Crystal & Space group & Theory & Calculated bandgap [eV] \\
\hline
InGaAl8As4P6 & Pm, no. 6 & GW (G0W0 from PBEsol) & 1.89 \\